Simulation summary

## LiTa2S4 (space group P-3m1)
linear response in PBEsol results
electron-phonon coupling constant λ: 0.45

## BaInSn3 (space group I4mm)
linear response in PBEsol results
electron-phonon coupling constant λ: 0.72

## LiZr3P4 (space group I4/mmm)
linear response in PBEsol results
electron-phonon coupling constant λ: 0.35

## Ag2Pb3Bi (space group Fmm2)
linear response in PBEsol results
electron-phonon coupling constant λ: 0.81

## LuPb3 (space group Pm-3m)
linear response in PBEsol results
electron-phonon coupling constant λ: 1.04

## KGa2 (space group Imma)
linear response in PBEsol results
electron-phonon coupling constant λ: 1.04

## ZrTaC2 (space group R-3m)
linear response in PBEsol results
electron-phonon coupling constant λ: 0.51

## ZrNiAl-type LaPtSn
linear response in PBEsol results
electron-phonon coupling constant λ: 0.18

## LaPd5 (space group Cmmm)
linear response in PBEsol results
electron-phonon coupling constant λ: 0.16

## PtZnGe (space group F-43m)
linear response in r2SCAN results
electron-phonon coupling constant λ: 1.17

## Sc2CuAl3 (space group R-3m)
linear response in PBEsol results
electron-phonon coupling constant λ: 0.31

## Zr4RhCu (space group P4/nbm)
linear response in PBEsol results
electron-phonon coupling constant λ: 0.54

## CaZnSi (space group P63/mmc)
linear response in PBEsol results
electron-phonon coupling constant λ: 0.19

## B2 ScZn (space group Pm-3m)
linear response in PBEsol results
electron-phonon coupling constant λ: 0.33

## MgIn (space group P4/mmm)
linear response in r2SCAN results
electron-phonon coupling constant λ: 0.49

## Li5TlB4 (space group Pmm2)
linear response in r2SCAN results
electron-phonon coupling constant λ: 0.61

## Tl2CoPt3Se6 (space group P-3m1)
linear response in r2SCAN results
electron-phonon coupling constant λ: 0.36

## Hg3In (space group Pm-3m)
linear response in PBEsol results
electron-phonon coupling constant λ: 0.97

## Li2PdBi (space group F-43m)
linear response in r2SCAN results
electron-phonon coupling constant λ: 0.57

## A15 Mo3Ga
linear response in PBEsol results
electron-phonon coupling constant λ: 0.41

## MoGaGe (space group Fdd2)
linear response in PBEsol results
electron-phonon coupling constant λ: 0.36

## CaPdCd2 (space group Cmcm)
linear response in PBEsol results
electron-phonon coupling constant λ: 0.33

## NaAuBi (space group F-43m)
linear response in PBEsol results
electron-phonon coupling constant λ: 0.37